Computed values

At the rev-vdW-DF2 on r2SCAN+rVV10 geometries level, one HF molecule in amorphous-phase GeS2 (remark: not checked against measurements; a learned potential made the glass) shows a barrier to permeation (highest point of the easiest path through the glass, relative to the free gas, median over 5 cells) of -0.02 eV and a barrier to diffusion (highest point of the easiest path through the glass, relative to the lowest site, median over 5 cells) of 0.41 eV.